First-principles data

formula & space group & theory & result & observed \\
\hline
Tl$_{2}$ThSnTe$_{4}$ & No. 13 & r²SCAN+rVV10 & ρ 7.38 g/cm^3; energy relative to competing phases 2 meV per atom; E$_{coh}$ per atom 3.83 eV atom⁻¹ & - \\
Y$_{3}$PS$_{3}$ & No. 221 & r2SCAN meta-GGA & ρ 3.83 g/cm^3; energy relative to competing phases 106 meV per atom; E$_{coh}$ per atom 5.67 eV atom⁻¹ & - \\
Rb$_{3}$Ta(O$_{2}$)$_{4}$ & No. 121 & r2SCAN meta-GGA & ρ 4.68 g/cm^3; energy relative to competing phases 94 meV per atom; E$_{coh}$ per atom 4.31 eV atom⁻¹ & - \\
TaOs & P4/mmm & r2SCAN meta-GGA & ρ 19.27 g/cm^3; E$_{coh}$ per atom 8.34 eV atom⁻¹; density of states at the Fermi level 0.798 per eV per atom & - \\
La$_{2}$Hf$_{3}$O$_{9}$ & No. 26 & r2SCAN meta-GGA & ρ 7.93 g/cm^3; energy relative to competing phases 55 meV per atom; E$_{coh}$ per atom 7.53 eV atom⁻¹ & - \\
SBr$_{3}$Cl & No. 7 & r²SCAN+rVV10 & ρ 3.38 g/cm^3; E$_{coh}$ per atom 1.84 eV atom⁻¹ & - \\
Ba$_{3}$N$_{4}$ & No. 71 & r²SCAN+rVV10 & ρ 4.73 g/cm^3; energy relative to competing phases 41 meV per atom; E$_{coh}$ per atom 4.37 eV atom⁻¹; density of states at the Fermi level 0.55 per eV per atom & - \\
LiAlSi & No. 216 & r2SCAN meta-GGA & ρ 1.99 g/cm^3; energy relative to competing phases -102 meV per atom; E$_{coh}$ per atom 3.53 eV atom⁻¹ & - \\
β-BeO & - & r2SCAN meta-GGA & ρ 2.92 g/cm^3; energy relative to competing phases 15 meV per atom; E$_{coh}$ per atom 6.28 eV atom⁻¹ & density 2.69 g/cm³ (beta, tetragonal); BeO (P63mc): cohesive energy 282.8 kcal/mol \\
LaBiOS$_{2}$ & No. 129 & r2SCAN meta-GGA & ρ 6.16 g/cm^3; E$_{coh}$ per atom 4.93 eV atom⁻¹ & - \\
beta-Li3TaO4 & C2/c & r2SCAN meta-GGA & ρ 5.93 g/cm^3; energy relative to competing phases -26 meV per atom; E$_{coh}$ per atom 5.72 eV atom⁻¹ & - \\
TaSiAs & No. 129 & r2SCAN meta-GGA & ρ 9.77 g/cm^3; energy relative to competing phases -48 meV per atom; E$_{coh}$ per atom 5.71 eV atom⁻¹; density of states at the Fermi level 0.24 per eV per atom & - \\
CsCuF$_{4}$ & No. 140 & r²SCAN+rVV10 & ρ 4.06 g/cm^3; energy relative to competing phases 64 meV per atom; E$_{coh}$ per atom 3.57 eV atom⁻¹ & - \\
BaSrTi$_{2}$O$_{6}$ & No. 194 & r²SCAN+rVV10 & ρ 5.33 g/cm^3; energy relative to competing phases 88 meV per atom; E$_{coh}$ per atom 6.53 eV atom⁻¹ & - \\
CsMnAuTe$_{2}$ & No. 67 & r²SCAN+rVV10 & ρ 6.35 g/cm^3; energy relative to competing phases 8 meV per atom; E$_{coh}$ per atom 3.34 eV atom⁻¹ & - \\
Ti$_{2}$BSb & No. 194 & r2SCAN meta-GGA & ρ 5.99 g/cm^3; energy relative to competing phases 184 meV per atom; E$_{coh}$ per atom 5.12 eV atom⁻¹; density of states at the Fermi level 0.57 per eV per atom & - \\
PoO(OH)F & No. 19 & r²SCAN+rVV10 & ρ 7.60 g/cm^3; energy relative to competing phases 29 meV per atom; E$_{coh}$ per atom 3.72 eV atom⁻¹ & - \\
Mn$_{2}$CrO$_{6}$ & No. 162 & r2SCAN meta-GGA & ρ 5.23 g/cm^3; energy relative to competing phases 60 meV per atom; E$_{coh}$ per atom 5.01 eV atom⁻¹; density of states at the Fermi level 0.07 per eV per atom & - \\
Li$_{3}$MoO$_{4}$ & No. 2 & r2SCAN meta-GGA & ρ 4.18 g/cm^3; energy relative to competing phases 20 meV per atom; E$_{coh}$ per atom 4.96 eV atom⁻¹ & - \\
Rb2CaSnO4 & P21/m & r2SCAN meta-GGA & ρ 4.11 g/cm^3; energy relative to competing phases 51 meV per atom; E$_{coh}$ per atom 4.35 eV atom⁻¹ & - \\
cubic Laves phase ThRu$_{2}$ & - & r2SCAN meta-GGA & ρ 12.94 g/cm^3; energy relative to competing phases 60 meV per atom; E$_{coh}$ per atom 6.48 eV atom⁻¹ & - \\
Sr$_{2}$Ta$_{2}$O$_{7}$ & No. 36 & r2SCAN meta-GGA & ρ 7.00 g/cm^3; energy relative to competing phases -11 meV per atom; E$_{coh}$ per atom 6.91 eV atom⁻¹ & - \\
BrF3 & P212121 & r²SCAN+rVV10 & ρ 3.74 g/cm^3; E$_{coh}$ per atom 1.99 eV atom⁻¹ & - \\
CuAu-ordered CuGaTe$_{2}$ & - & r²SCAN+rVV10 & ρ 5.99 g/cm^3; energy relative to competing phases 8 meV per atom; E$_{coh}$ per atom 3.35 eV atom⁻¹ & CuGaTe2 (I-42d): cohesive energy 3.239 eV per atom (heat of atomization); CuGaTe2 (chalcopyrite, I-42d): density 5.99 g/cm³ \\
Sr$_{2}$Ca$_{3}$Ge$_{3}$ & No. 121 & r2SCAN meta-GGA & ρ 3.60 g/cm^3; E$_{coh}$ per atom 3.39 eV atom⁻¹; density of states at the Fermi level 0.117 per eV per atom & - \\
LaLuSe$_{3}$ & No. 62 & r2SCAN meta-GGA & ρ 6.65 g/cm^3; E$_{coh}$ per atom 5.40 eV atom⁻¹ & - \\
sulvanite-type Cu$_{3}$TaTe$_{4}$ & - & GGA-PBE & ρ 6.75 g/cm^3; energy relative to competing phases -83 meV per atom; E$_{coh}$ per atom 3.81 eV atom⁻¹ & - \\
tetragonal scheelite BiVO$_{4}$ & - & r2SCAN meta-GGA & ρ 7.06 g/cm^3; energy relative to competing phases -62 meV per atom; E$_{coh}$ per atom 5.17 eV atom⁻¹ & BiVO4 (pucherite, Pbcn): density 6.57 g/cm³ \\
In$_{3}$ICl$_{2}$ & No. 63 & r²SCAN+rVV10 & ρ 4.89 g/cm^3; energy relative to competing phases 16 meV per atom; E$_{coh}$ per atom 2.83 eV atom⁻¹ & - \\
Na$_{3}$AlF$_{6}$ & No. 163 & r²SCAN+rVV10 & ρ 2.77 g/cm^3; energy relative to competing phases 23 meV per atom; E$_{coh}$ per atom 4.66 eV atom⁻¹ & Na3AlF6 (cryolite, P21/c): density 2900 kg/m³ (298 K) \\
TiRuRhIn & P4/nmm & r2SCAN meta-GGA & ρ 9.90 g/cm^3; energy relative to competing phases -2 meV per atom; E$_{coh}$ per atom 5.38 eV atom⁻¹; density of states at the Fermi level 0.14 per eV per atom & - \\
strontiofluorite (SrF$_{2}$) & - & r2SCAN meta-GGA & ρ 4.31 g/cm^3; energy relative to competing phases -873 meV per atom & density 4.28 g/cm³ (single crystal) \\